Simulation summary

Within r²SCAN with HSE06's shift, amorphous Ge36Sn9Se55 (remark: a learned potential made the glass; this method failed a lab check: Tauc gap, between like materials) is found to have a calculated Tauc gap of 1.06 eV.
Within a learned potential, non-crystalline S-As-Se (18 at.% As and 14.8 at.% Se, balance S) is found to have a density of 2.738 g/cm³, a number density of 35.31 atoms/nm³ and a mean coordination of 2.178.
Within r²SCAN with HSE06's shift, non-crystalline titanium bismuth barium oxide (Bi/(Ti+Bi+Ba) = 0.4, Ba/(Ti+Bi+Ba) = 0.1) (remark: a learned potential made the glass) is found to have a calculated Tauc gap of 3.68 eV and a refractive index at 633 nm of 2.320.
non-crystalline Se-As-Sb (27 at.% As and 20 at.% Sb, balance Se) was studied in r²SCAN with HSE06's shift (remark: a learned potential made the glass; this method failed a lab check: Tauc gap, between like materials), where its calculated Tauc gap equals 1.29 eV.